Computed values

[r2SCAN+D3(BJ)] C4H8N2OS (space group P21/c), at 2 GPa: largest H–ligand distance in the first coordination shell = 1.093 Å, dilatation ΔV/V = -12.32 %
[PBEsol] SrCaPtCuAl₄ (space group C2), Amm2 ordering: DOS near EF (about ±0.4 eV) = 0.435 states/eV per atom
[TASK] lead iron molybdenum oxide Pb₂FeMoO₆ (space group P4/mmm): DOS near EF (about ±0.2 eV) = 0.322 states/eV per atom, near-EF spin polarization = 14.37 %, largest atomic spin magnetic moment = 4.162 μB
[r²SCAN] Fe₂P₂O₇ (space group C2/m), +1% uniaxial strain parallel to [010]: largest atomic spin magnetic moment = 3.694 μB
[r²SCAN] Na2BrI (space group P4/mmm): calculated bandgap = 4.60 eV
[r2SCAN+D3(BJ)] CGa₄Cl₆O (space group R3m): volume = 25.2 Å^3/atom
[r²SCAN] Mg₂Ti₄CN (space group P3̄m1), uniaxial [0001] strain of -3%, laterally clamped: DOS near EF (about ±0.2 eV) = 0.589 states/eV per atom, strain energy Es = 9.716 meV atom⁻¹, uniaxial tensile stress (negative in compression) = -6.922 GPa
[HSE06] Ni₃Fe intermetallic (space group Pmmn), (001)-plane biaxial strain: -3%, cell clamped out of plane: calculated bandgap = 0.00 eV
[LDA] Ti₄IrZn₃ intermetallic (space group Pmmm) (remark: doubtful: it includes the strain energy of another functional's geometry): formation energy per atom = -0.41 eV per atom
[r²SCAN] In₂B₂Al₃As₇ (space group R3m): a-axis length = 3.936 Å, length of lattice vector c = 68.42 Å, ρ = 4.648 g/cm3, mean nearest-neighbour distance = 2.330 Å, shortest B–X distance (X in the first shell) = 2.055 Å, largest B–ligand distance in the first coordination shell = 2.079 Å
[MACE-MPA-0 (machine-learned potential)] FeBSi (space group C2/m): lowest zone-center optical phonon frequency (negative if imaginary) = 132.4 cm⁻¹
[SOGGA11] nitronium nitrate (N₂O₅) (remark: doubtful): electron effective mass m* = 8.94 m₀